DFT results

pre-reactive complex for the protonolysis reaction WBr3F2 + HF → WBr2F3 + HBr in the gas phase, doublet / ωB97X-D3(BJ) / entropy at 298 K and 1 bar relative to the separated reactants: -131.5 J/(mol K) / total Hirshfeld charge on the first reactant's atoms: -0.13 e / net spin population on the first reactant's atoms: 0.99
reactant complex of the gas-phase reaction Ru(C2H5)Cp(CO)2 + Si(OH)3(Si(OH)3) → Ru(Si(OH)3)(C2H5)(CO)2 + Si(OH)3(cyclo[CHCHCHCHCH]), singlet; second reactant: a molecular model of an oxygen vacancy, which is an Si-Si bond; surface modeled: silica / ωB97X-D3(BJ) / entropy at 298 K and 1 bar relative to the separated reactants: -191.0 J/(mol K) / total Hirshfeld charge on the first reactant's atoms: 0.08 e
intermediate in the gas-phase exchange of ligands between RuOF4 and Al(CH3)2Cl to give RuOClF3 and Al(CH3)2F, singlet, with both the old and the new bonds / ωB97X-D3(BJ) / entropy at 298 K and 1 bar relative to the separated reactants: -173.7 J/(mol K) / total Hirshfeld charge on the first reactant's atoms: -0.07 e
the product complex of the gas-phase ligand exchange Al(CH3)2Cl + SiF4 → Al(CH3)ClF + SiF3CH3, singlet / ωB97X-D3(BJ) / entropy at 298 K and 1 bar relative to the separated reactants: -149.9 J/(mol K) / Al-F distance (additional bond between the two reactants): 2.00 Å / Al-F Mayer bond order (additional bond between the two reactants): 0.34 / total Hirshfeld charge on the first reactant's atoms: 0.12 e
reactant complex of the gas-phase oxidative addition WCp2 + SiH2Cl2 → W(SiH2Cl)Cp2Cl, triplet / ωB97X-D3(BJ) / entropy at 298 K and 1 bar relative to the separated reactants: -178.4 J/(mol K) / W-Cl distance (additional bond between the two reactants): 3.23 Å / W-Cl Mayer bond order (additional bond between the two reactants): 0.25 / C-Si distance (additional bond between the two reactants): 2.87 Å / C-Si Mayer bond order (additional bond between the two reactants): 0.14 / total Hirshfeld charge on the first reactant's atoms: 0.58 e
oxidative-addition intermediate in the homogeneous gas reaction between RhCl3 and N2H4 that produces Rh(NH2)2Cl3, singlet, with both the old and the new bonds / ωB97X-D3(BJ) (remark: a ground state's spin is unsure) / entropy at 298 K and 1 bar relative to the separated reactants: -179.7 J/(mol K)
intermediate of the gas-phase oxidative addition Ru(chd)(CO)2 + PH3 → RuH(PH2)(chd)(CO)2, singlet, with both the old and the new bonds; chd: 1,3-cyclohexadiene / ωB97X-D3(BJ) / entropy at 298 K and 1 bar relative to the separated reactants: -153.3 J/(mol K) / total Hirshfeld charge on the first reactant's atoms: 0.03 e
reactant complex of the gas-phase abstraction Cu(Me-amd) + NH2 → Cu(CH3NC(CH2)NCH3) + NH3, doublet; Me-amd: N,N'-dimethylacetamidinate / ωB97X-D3(BJ) / entropy at 298 K and 1 bar relative to the separated reactants: -148.8 J/(mol K) / Cu-N distance (additional bond between the two reactants): 1.79 Å / Cu-N Mayer bond order (additional bond between the two reactants): 1.09 / total Hirshfeld charge on the first reactant's atoms: 0.24 e / net spin population on the first reactant's atoms: 0.69